Simulation summary

[r2SCAN meta-GGA] AgAlTe2 (I-42d), (102) surface: surface formation energy = 0.37 J m⁻²
[DFT (PBEsol)] BiCuOTe(102) slab (P4/nmm): surface formation energy = 0.36 J m⁻²
[r2SCAN meta-GGA] TiCuSiAs (P4/nmm), (112) surface: surface formation energy = 1.29 J m⁻²
[r2SCAN meta-GGA] Mg3Se2S(110) slab (Cmc2_1): surface formation energy = 0.55 J m⁻²
[r2SCAN meta-GGA] SiO2(100) slab (I-42d) (remark: may be polar): surface formation energy = 3.25 J m⁻²; vs experiment: SiO2 (amorphous): mean surface energy = 0.27 J/m² (surface enthalpy)
[r2SCAN meta-GGA] Zn3SeS2(13-3) slab (Cc): surface formation energy = 0.50 J m⁻²
[r2SCAN meta-GGA] CaGa2Sb2O7(0001) slab (R32): surface formation energy = 0.74 J m⁻²
[r2SCAN meta-GGA] Y3ThN4(010) slab (Cmmm): surface formation energy = 1.15 J m⁻²
[r2SCAN+U] double perovskite Ba2NiMoO6 (Fm-3m), (331) surface (remark: may be polar): surface formation energy = 1.17 J m⁻²
[r2SCAN meta-GGA] Ba3Y4O9(01-15) slab (R32): surface formation energy = 1.02 J m⁻²
[r2SCAN meta-GGA] Y2Mo3Si4(011) slab (P2_1/c): surface formation energy = 1.95 J m⁻²
[r2SCAN meta-GGA] Ti8N5(100) slab (P-4m2): surface formation energy = 1.80 J m⁻²
[r2SCAN meta-GGA] Er2MgGa2(100) slab (P4/mbm): surface formation energy = 1.38 J m⁻²
[r2SCAN meta-GGA] Cu2CdIn2Se5(010) slab (Cm): surface formation energy = 0.45 J m⁻²
[r2SCAN meta-GGA] Ti5Te8(20-1) slab (C2/m): surface formation energy = 0.40 J m⁻²
[r2SCAN+rVV10] Cu2CdGeTe4(102) slab (I-42m): surface formation energy = 0.50 J m⁻²
[r2SCAN meta-GGA] CaWO4 (I41/a), (112) surface: surface formation energy = 0.67 J m⁻²
[r2SCAN meta-GGA] La3Sb5O12(111) slab (I-43m): surface formation energy = 0.75 J m⁻²
[r2SCAN meta-GGA] La2ZnO4(100) slab (Cmce): surface formation energy = 0.92 J m⁻²
[r2SCAN meta-GGA] YNi4Si(201) slab (Cmmm), nonmagnetic calculation: surface formation energy = 2.05 J m⁻²
[r2SCAN meta-GGA] SrCu2S2(100) slab (I4_1/amd): surface formation energy = 0.43 J m⁻²
[r2SCAN meta-GGA] Pm2YSi2 (P4/mbm), (301) surface: surface formation energy = 1.26 J m⁻²
[r2SCAN meta-GGA] Pt2Mo-type VNi2(015) slab, nonmagnetic calculation: surface formation energy = 2.99 J m⁻²
[r2SCAN meta-GGA] Ba3Ga4O9 (P-1), (001) surface: surface formation energy = 0.81 J m⁻²